First-principles data

crystal; system; theory; remark; average length of the stretching bonds [Å]
α-cristobalite SiO₂(101) with a single-silanol density of 4.9 nm⁻²; band of the Si-O stretch of OH bonded to Mg and Si (one mode per cell) at the reacting site after the step Mg-O-H* + Hf(NMe2)4 → Mg-O-Hf(NMe2)3* + HNMe2 (earlier: MgCp2 binds at O-H and loses Cp as CpH, then H2O replaces the grafted group's Cp with OH, releasing CpH), 1.6 nm² cell; DFT-PBEsol; the product may have lower forms; 1.680